First-principles data

Compound; Case; Theory; Remark; Result
Si-O scission by HF with HCl (aqueous, SiO2 modeled as the cluster Si(OSiH3)3-OH); 3 additional explicit water molecules, 1 M preassociated etchant, alternative associative pathway, not the lowest path found; PBE0-D3(BJ)/SMD//B3LYP-D4; this method missed its lab check; maximum Gibbs energy rise from the reactants or any minimum to a later transition state at 25 °C 74.8 kJ/mol
OH⁻-induced Si–Si cleavage of SiH(OH)2-SiH3 in water (cluster model for Si); associative attack at 1 molar etchant, with 3 more water molecules included explicitly; ωB97M-V/C-PCM//B3LYP-D4; this method missed its lab check; "maximum Gibbs energy rise from the reactants or any minimum to a later transition state at 25 °C 39.2 kJ/mol; log₁₀(k_TST/s⁻¹) per bond (25 °C, [etchant] = 1 M) 5.9"
aqueous cleavage of the Si-N bond of Si(OH)3-NH2 (a cluster model of silicon nitride) by water (helped by NH4⁺); 3 additional explicit waters, etchant concentration 1 mol/L, associative mechanism, alternative to the lowest-energy path located; PBE0-D3(BJ)/SMD//B3LYP-D4; "this method missed its lab check; a structure keeps a stray imaginary mode; ωB97M-V's Si-N barriers are far below those from measured etch rates"; maximum Gibbs energy rise from the reactants or any minimum to a later transition state at 25 °C 44.0 kJ/mol
the aqueous cleavage of the Si-N bond of Si(NH2)2(OH)-NHSiH3 (a cluster model of silicon nitride) by OH⁻; 3 further explicit waters, etchant at 1 mol/L, an alternative to the lowest path found, associative path; LC-ωPBE-D3(BJ)/SMD//B3LYP-D4; "this method missed its lab check; ωB97M-V's Si-N barriers are far below those from measured etch rates"; maximum Gibbs energy rise from the reactants or any minimum to a later transition state at 25 °C 60.1 kJ/mol
H3O⁺-mediated hydrolytic cleavage of the Si–Si bond in the silicon model cluster SiH(SiH3)(OH)-SiH3 in aqueous acid; 3 additional explicit H₂O, etchant at 1 mol L⁻¹, alternative pathway (direct, no adduct) rather than the lowest found; PBE0-D3(BJ)/SMD//B3LYP-D4; "this method missed its lab check; probably too high, as the hydronium must stay beside the bond"; maximum Gibbs energy rise from the reactants or any minimum to a later transition state at 25 °C 154.0 kJ/mol
neutral Sn–O bond hydrolysis in Sn(OH)2F–OSn(OH)3 (SnO2 cluster model) in water; hydrolytic cleavage in neat water with 3 additional explicit waters; PBE0-D3(BJ)/SMD//B3LYP-D4; "this method missed its lab check; the metal has fewer neighbors than in many solids, so may react far more easily than its film; the metal may hold too few waters; ωB97M-V's barriers on metals are below measured ones; forms with a further bridge, which can be much lower, were left out"; "maximum Gibbs energy rise from the reactants or any minimum to a later transition state at 25 °C 39.2 kJ/mol; log10 of the Eyring rate constant per bond (s⁻¹) in pure water at 25 °C 5.9"
the aqueous cleavage of the Si-N bond of SiF3-NH2 (a cluster model of silicon nitride) by HF2⁻; 3 further explicit waters, etchant at 1 mol/L, a second alternative to the lowest path found, associative path; ωB97M-V/SMD//B3LYP-D4; "this method missed its lab check; rough, as a constrained structure stands in for a saddle; ωB97M-V's Si-N barriers are far below those from measured etch rates"; maximum Gibbs energy rise from the reactants or any minimum to a later transition state at 25 °C 60.5 kJ/mol
the aqueous cleavage of the Si-O bond of SiF3-OGe(OH)3 (a cluster model of SiGe's oxide) by H3PO4; 3 further explicit waters, etchant at 1 mol/L, associative path; ωB97M-V/SMD//B3LYP-D4; this method missed its lab check; "maximum Gibbs energy rise from the reactants or any minimum to a later transition state at 25 °C 36.8 kJ/mol; log₁₀(k_TST/s⁻¹) per bond (25 °C, [etchant] = 1 M) 6.4; log_10 of the per-bond second-order Eyring rate constant (M⁻¹ s⁻¹) at 25 °C in the dilute limit 6.4"
Si-O bond breaking by H2PO4⁻(aq) in SiO2 modeled as a Si(OH)3-OSiH3 cluster; associative attack at 1 molar etchant, with 3 more water molecules included explicitly; LC-ωPBE-D3(BJ)/SMD//B3LYP-D4; this method missed its lab check; "maximum Gibbs energy rise from the reactants or any minimum to a later transition state at 25 °C 64.2 kJ/mol; log₁₀(k_TST/s⁻¹) per bond (25 °C, [etchant] = 1 M) 1.5"
Ge-O bond breaking by HF2⁻(aq) in GeO2 modeled as a GeF3-OGe(OH)3 cluster; 3 additional explicit waters, etchant concentration 1 mol/L, associative mechanism, alternative to the lowest-energy path located; PBE0-D3(BJ)/SMD//B3LYP-D4; "this method missed its lab check; rough, as a constrained structure stands in for a saddle"; maximum Gibbs energy rise from the reactants or any minimum to a later transition state at 25 °C 47.5 kJ/mol
the aqueous cleavage of the Ge-H bond of GeH(GeH3)2-H (a cluster model of germanium) by water (helped by F⁻); 3 further explicit waters, etchant at 1 mol/L, direct path with no adduct; PBE0-D3(BJ)/SMD//B3LYP-D4; "this method missed its lab check; ωB97M-V's barriers for Ge and SiGe are far above those from measured etch rates"; "maximum Gibbs energy rise from the reactants or any minimum to a later transition state at 25 °C 151.7 kJ/mol; log₁₀(k_TST/s⁻¹) per bond (25 °C, [etchant] = 1 M) -13.8"
Si–O bond cleavage in Si(OH)2F-OSi(OH)3 (a cluster model of SiO2) by HF in aqueous solution; associative attack at 1 molar etchant, with 3 more water molecules included explicitly; PBE0-D3(BJ)/SMD//B3LYP-D4; this method missed its lab check; "maximum Gibbs energy rise from the reactants or any minimum to a later transition state at 25 °C 42.0 kJ/mol; log₁₀(k_TST/s⁻¹) per bond (25 °C, [etchant] = 1 M) 5.4"
combined attack of HF and H3O⁺ on a Hf(OH)3-OHf(OH)3 cluster representing HfO2 with Hf–O bond rupture in aqueous medium; route starting with metal binding of the new group, in 1 M pre-associated etchant with 3 extra explicit solvent waters; r2SCAN-D4/SMD//B3LYP-D4; "this method missed its lab check; the metal has fewer neighbors than in many solids, so may react far more easily than its film; the metal may hold too few waters; ωB97M-V's barriers on metals are below measured ones; forms with a further bridge, which can be much lower, were left out"; "maximum Gibbs energy rise from the reactants or any minimum to a later transition state at 25 °C 60.4 kJ/mol; log10 of the reaction rate per bond in 1/s from the Eyring equation at 25 °C with the preassociated etchant complex at 1 M 2.2"
H3O⁺-mediated In–P bond hydrolysis in In(OH)2(H2O)–PH2 (InP cluster model) in aqueous solution; 3 more waters included explicitly, 1 mol dm⁻³ etchant, proceeds by hydrolysis; ωB97M-V/C-PCM//B3LYP-D4; "this method missed its lab check; the metal has fewer neighbors than in many solids, so may react far more easily than its film; the metal may hold too few waters; ωB97M-V's barriers on metals are below measured ones"; "maximum Gibbs energy rise from the reactants or any minimum to a later transition state at 25 °C 107.2 kJ/mol; log₁₀(k_TST/s⁻¹) per bond (25 °C, [etchant] = 1 M) -6.0"
cleavage of the Si–N bond of the silicon nitride cluster model Si(NHSiH3)2(NH2)-NH2 by H3PO4 in aqueous solution; associative attack at 1 molar etchant, with 3 more water molecules included explicitly; LC-ωPBE-D3(BJ)/SMD//B3LYP-D4; "this method missed its lab check; ωB97M-V's Si-N barriers are far below those from measured etch rates"; "maximum Gibbs energy rise from the reactants or any minimum to a later transition state at 25 °C 20.4 kJ/mol; log₁₀(k_TST/s⁻¹) per bond (25 °C, [etchant] = 1 M) 9.2"
wet-etch step in which HF(aq) with HCl(aq) cleaves the Si-Si bond of SiH(SiH3)2-SiH3 (cluster model of Si); reactants plus 3 explicit H2O, preformed etchant complex conc. 1 M, direct non-adduct route; ωB97M-V/SMD//B3LYP-D4; this method missed its lab check; "maximum Gibbs energy rise from the reactants or any minimum to a later transition state at 25 °C 129.5 kJ/mol; log10 of the reaction rate per bond in 1/s from the Eyring equation at 25 °C with the preassociated etchant complex at 1 M -9.9"